Computed values

Q: What does LAK give for the (100) surface of Ga2AlAsSb2 (space group Imm2) (8.5 Å film) (remark: doubtful: it includes the strain energy of another functional's geometry)?
A: The γ_surf is 0.61 J m-2.

Task: estimate the DFT (LDA) result for the (11-20) surface of In2AlP2As (space group P3m1) (8.2 Å film) (remark: doubtful: it includes the strain energy of another functional's geometry).
Answer: γ_surf 0.74 J m-2